{"formula": "TiMoN2", "sg": "P-6m2", "case": "-3% biaxial strain in the (10-10) plane", "xc": "DFT-r2SCAN", "density of states within about 0.2 eV of the Fermi level [states/eV per atom]": 0.337, "mean Fermi velocity [10⁵ m/s]": 2.422}
{"formula": "FeBN₂", "sg": "P3̄m1", "xc": "r2SCAN+rVV10", "density of states within about 0.2 eV of the Fermi level [states/eV per atom]": 0.385}
{"formula": "Ta₂NbN₃", "sg": "Cm", "case": "biaxial ε_∥ = -0.8%, (001) plane", "xc": "DFT (LDA)", "density of states within about 0.2 eV of the Fermi level [states/eV per atom]": 0.057, "energy relative to the unstrained cell [meV/atom]": 3.390, "mean in-plane stress, positive in tension [GPa]": -6.571}
{"formula": "LiYAgP2", "sg": "Pmmm", "case": "-2% uniaxial strain along [010]", "xc": "optB88-vdW", "density of states within about 0.2 eV of the Fermi level [states/eV per atom]": 0.424}
{"formula": "Ti₃Co₃GeSi₂", "sg": "P6̄", "xc": "DFT-PBEsol", "density of states within about 0.2 eV of the Fermi level [states/eV per atom]": 0.747}
{"formula": "Bi-IV", "case": "+1.6% biaxial strain in (001), no Poisson relaxation", "xc": "DFT-PBE", "density of states within about 0.2 eV of the Fermi level [states/eV per atom]": 0.522}
{"formula": "NbReS3Te", "sg": "P3m1", "xc": "PBE+D3(BJ)", "density of states within about 0.2 eV of the Fermi level [states/eV per atom]": 0.963}
{"formula": "CuAlO₂", "sg": "P4mm", "xc": "DFT-r2SCAN", "density of states within about 0.2 eV of the Fermi level [states/eV per atom]": 0.242, "mean Fermi velocity [10⁵ m/s]": 1.588}
{"formula": "W₂C", "sg": "P3̄m1", "case": "lattice fixed to that of Ta₂C", "xc": "RPBE", "density of states within about 0.2 eV of the Fermi level [states/eV per atom]": 0.551, "mean Fermi velocity [10⁵ m/s]": 6.176}
{"formula": "rock-salt InN", "case": "uniaxial ε_[001] = +1.5%, ε_⊥ = 0", "xc": "DFT (LDA)", "remark": "doubtful: the result may owe much to the strain of another method's geometry", "density of states within about 0.2 eV of the Fermi level [states/eV per atom]": 0.060}
{"formula": "LaGaCuS₄", "sg": "I4mm", "case": "under 15 GPa pressure", "xc": "DFT-PBE", "density of states within about 0.2 eV of the Fermi level [states/eV per atom]": 0.371}
{"formula": "MnNBr", "sg": "P6̄m2", "case": "lattice fixed to that of ReNBr", "xc": "DFT (LDA)", "density of states within about 0.2 eV of the Fermi level [states/eV per atom]": 0.653, "spin polarisation near the Fermi level [%]": 56.34, "largest spin moment on one atom [μB]": 2.707}
{"formula": "CuAuZn₂Ge₂", "sg": "R3m", "case": "-1% axial strain in the [0001] direction", "xc": "DFT-PBEsol", "density of states within about 0.2 eV of the Fermi level [states/eV per atom]": 0.305, "energy relative to the unstrained cell [meV/atom]": 0.525, "uniaxial stress, positive in tension [GPa]": -0.741}
{"formula": "PbCdSe₂", "sg": "P6̄m2", "xc": "DFT (LDA)", "density of states within about 0.2 eV of the Fermi level [states/eV per atom]": 0.313}
{"formula": "Fe3Co5", "sg": "Pmm2", "xc": "PW91", "density of states within about 0.2 eV of the Fermi level [states/eV per atom]": 0.898, "spin polarisation near the Fermi level [%]": -59.20, "largest spin moment on one atom [μB]": 2.600}
{"formula": "FeCoPtNi", "sg": "Pmmm", "case": "+0.75% uniaxial strain along [010]", "xc": "RPBE", "density of states within about 0.2 eV of the Fermi level [states/eV per atom]": 0.673, "spin polarisation near the Fermi level [%]": -43.75, "largest spin moment on one atom [μB]": 2.897}